According to r2SCAN, WCo7 (P-6m2) has a volume of 11.1 Å³ per atom.

According to r2SCAN, FeCrMo (R-3m) has a volume of 12.9 Å³ per atom.

At the r²SCAN+rVV10 level, Np3TlNa2Te6 (C2/m) shows a volume of 34.0 Å³ per atom.

At the r2SCAN level, CoTaTi2 (P4/mmm) shows a volume of 15.4 Å³ per atom.

According to r²SCAN+U, Am3Cr4LaO12 (Pm) has a volume of 11.5 Å³ per atom.

At the r2SCAN level, LaLi2NaCl6 (R3) shows a volume of 24.0 Å³ per atom.

At the r2SCAN level, Ir2Y3 (P-3m1) shows a volume of 23.5 Å³ per atom.

According to r2SCAN, ZrNbP3O12 (R3c) has a volume of 14.8 Å³ per atom.